Computed values

## monoclinic CdMgSeTe [No. 9], (010) surface, 17.6 Å thick layer
TM results
remark: doubtful: it includes the strain energy of another functional's geometry
surface energy: 0.38 J/m2

## BaCoRhGe2 [I-4m2], (100) surface, 6.1 Å film
DFT-PBEsol results
surface energy: 1.25 J/m2

## hexagonal InAu$_{2}$Ca [No. 194], (10-10) surface, 4.1 Å thick layer
DFT-r2SCAN results
surface energy: 0.99 J/m2

## orthorhombic ScSmO$_{3}$ [No. 62], (100) surface, 5.7 Å thick layer
PET-OMat-S (machine-learned potential) results
surface energy: 1.14 J/m2